P42/mnm ZnF2(101) on I-42d CaGeN2(100), fit 2; r2SCAN+rVV10; ideal work of separation (W_sep): 2.27 J/m^2; minimum distance across the interface d_min: 1.85 Å; interface dipole Δ: 0.856 eV
Pm-3m HoTl(110) on Pmc21 AlGaN2(100) [wurtzite (11-20)], fit 2; r2SCAN+rVV10 (remark: this method failed a lab check: work of separation); ideal work of separation (W_sep): 1.84 J/m^2
Pna21 MgGeN2(010) on Pmc21 AlGaN2(100) [wurtzite (11-20)]; r2SCAN+rVV10; ideal work of separation (W_sep): 4.60 J/m^2; minimum distance across the interface d_min: 1.86 Å; interface dipole Δ: -0.445 eV
P42/mnm RuO2(110) on Fm-3m Pt(100); r2SCAN+rVV10; ideal work of separation (W_sep): 2.08 J/m^2; minimum distance across the interface d_min: 1.92 Å; Φ(RuO₂) − Φ(Pt): -0.345 eV
Fe (110) [Im3̄m] deposited on Sc₂Si₂O₇ (010) [C2/m]; r2SCAN+rVV10 (remark: this method failed a lab check: work of separation); ideal work of separation (W_sep): 1.40 J/m^2
MgI₂ (0001) [P3̄m1] deposited on CaSnO₃ (0001) [R3̄]; r2SCAN+rVV10; ideal work of separation (W_sep): 0.262 J/m^2; minimum distance across the interface d_min: 3.27 Å; interface dipole Δ: 0.258 eV
RbF (100) [Fm3̄m] deposited on CsF (100) [Fm3̄m]; r2SCAN+rVV10; ideal work of separation (W_sep): 0.191 J/m^2; minimum distance across the interface d_min: 3.08 Å; interface dipole Δ: 0.408 eV
MgCl₂ (0001) [P3̄m1] deposited on Rb₂TeCl₆ (111) [Fm3̄m]; r2SCAN+rVV10; ideal work of separation (W_sep): 0.200 J/m^2; minimum distance across the interface d_min: 3.67 Å; interface dipole Δ: -0.0976 eV
I4/mmm Ca2ZnN2(001) on I41/amd In2S3(001); r2SCAN+rVV10; ideal work of separation (W_sep): 0.874 J/m^2; minimum distance across the interface d_min: 2.14 Å; interface dipole Δ: -3.05 eV
Ta₂N (101̄0) [P3̄1m] deposited on AlN (112̄0) [P6₃mc]; r2SCAN+rVV10 (remark: this method failed a lab check: work of separation); ideal work of separation (W_sep): 3.77 J/m^2
BaTe (100) [Fm3̄m] deposited on SrZn₂P₂ (0001) [P3̄m1]; r2SCAN+rVV10; ideal work of separation (W_sep): 0.601 J/m^2; minimum distance across the interface d_min: 2.74 Å; interface dipole Δ: -1.03 eV
ZrMo₂ (100) [Fd3̄m] deposited on BaSb₂O₆ (101̄2) [P3̄1m]; r2SCAN+rVV10 (remark: this method failed a lab check: work of separation); ideal work of separation (W_sep): 4.37 J/m^2
Zr₃AlN (001) [Cmcm] deposited on AlGaN₂ (010) [Pmc2₁] [wurtzite (10-10)]; r2SCAN+rVV10 (remark: this method failed a lab check: work of separation); ideal work of separation (W_sep): 2.56 J/m^2
MgBr₂ (0001) [P3̄m1] deposited on MoS₂ (0001) [P6₃/mmc]; r2SCAN+rVV10; ideal work of separation (W_sep): 0.240 J/m^2; minimum distance across the interface d_min: 3.56 Å; interface dipole Δ: -0.0904 eV
P-3m1 MgCl2(0001) on Pnma Rb2ZnCl4(001); r2SCAN+rVV10; ideal work of separation (W_sep): 0.169 J/m^2; minimum distance across the interface d_min: 3.30 Å; interface dipole Δ: 0.103 eV
Si (110) [Fd3̄m] deposited on RuSi (110) [P2₁3]; r2SCAN+rVV10; ideal work of separation (W_sep): 3.18 J/m^2; minimum distance across the interface d_min: 2.37 Å; interface dipole Δ: -0.225 eV
Na₂Se (110) [Fm3̄m] deposited on Ca₃SnO (110) [Pm3̄m]; r2SCAN+rVV10; ideal work of separation (W_sep): 0.784 J/m^2; minimum distance across the interface d_min: 2.87 Å; interface dipole Δ: 0.237 eV
AlSb (110) [F4̄3m] deposited on NaScO₂ (101̄4) [R3̄m]; r2SCAN+rVV10; ideal work of separation (W_sep): 0.513 J/m^2; minimum distance across the interface d_min: 1.78 Å; interface dipole Δ: 1.59 eV
KMgF₃ (100) [Pm3̄m] deposited on LiF (100) [Fm3̄m]; r2SCAN+rVV10; ideal work of separation (W_sep): 1.14 J/m^2; minimum distance across the interface d_min: 2.01 Å; interface dipole Δ: 0.0217 eV
P6322 Ni3N(0001) on Fm-3m CdO(100); r2SCAN+rVV10 (remark: this method failed a lab check: work of separation); ideal work of separation (W_sep): 1.90 J/m^2
Sc₂Si₂O₇ (010) [C2/m] deposited on In₂Si₂O₇ (010) [C2/m], coincidence cell 2; r2SCAN+rVV10; ideal work of separation (W_sep): 3.24 J/m^2; minimum distance across the interface d_min: 2.08 Å; interface dipole Δ: -0.564 eV
Ga₂O₃ (011̄2) [R3̄c] deposited on MgTiO₃ (011̄2) [R3̄], coincidence cell 2; r2SCAN+rVV10; ideal work of separation (W_sep): 3.14 J/m^2; minimum distance across the interface d_min: 1.88 Å; interface dipole Δ: 0.773 eV
BN (0001) [P6₃/mmc] deposited on CsO (010) [Immm], coincidence cell 2; r2SCAN+rVV10; ideal work of separation (W_sep): 0.353 J/m^2; minimum distance across the interface d_min: 2.89 Å; interface dipole Δ: 0.373 eV
LiF (100) [Fm3̄m] deposited on Ca₂AsI (101̄4) [R3̄m]; r2SCAN+rVV10; ideal work of separation (W_sep): 0.323 J/m^2; minimum distance across the interface d_min: 2.38 Å; interface dipole Δ: -0.872 eV
Au (100) [Fm3̄m] deposited on NaI (100) [Fm3̄m]; r2SCAN+rVV10 (remark: this method failed a lab check: work of separation); ideal work of separation (W_sep): 0.526 J/m^2
C (100) [Fd3̄m] deposited on CaMg₂N₂ (101̄1) [P3̄m1], coincidence cell 3; r2SCAN+rVV10; ideal work of separation (W_sep): 0.850 J/m^2; minimum distance across the interface d_min: 2.27 Å; interface dipole Δ: 1.57 eV
Fe (110) [Im3̄m] deposited on GeO₂ (011̄1) [P3₁21], coincidence cell 2; r2SCAN+rVV10 (remark: this method failed a lab check: work of separation); ideal work of separation (W_sep): 2.35 J/m^2
P63/mmc Mg(10-11) on P63/mcm Ti5Si3(10-10), fit 2; r2SCAN+rVV10; ideal work of separation (W_sep): 2.62 J/m^2; minimum distance across the interface d_min: 2.71 Å; Φ(Mg) − Φ(Ti₅Si₃): 0.184 eV
TaAs (001) [I4₁md] deposited on HfO₂ (001) [P4₂/nmc]; r2SCAN+rVV10 (remark: this method failed a lab check: work of separation); ideal work of separation (W_sep): 0.519 J/m^2
CuBr (110) [F4̄3m] deposited on Ge (110) [Fd3̄m]; r2SCAN+rVV10; ideal work of separation (W_sep): 0.996 J/m^2; minimum distance across the interface d_min: 2.28 Å; interface dipole Δ: 0.00575 eV
NaTlO₂ (101̄4) [R3̄m] deposited on GaAs (110) [F4̄3m]; r2SCAN+rVV10; ideal work of separation (W_sep): 0.717 J/m^2; minimum distance across the interface d_min: 1.80 Å; interface dipole Δ: -1.34 eV
I41/amd Mo2N(101) on P63mc GaN(11-20); r2SCAN+rVV10 (remark: this method failed a lab check: work of separation); ideal work of separation (W_sep): 3.40 J/m^2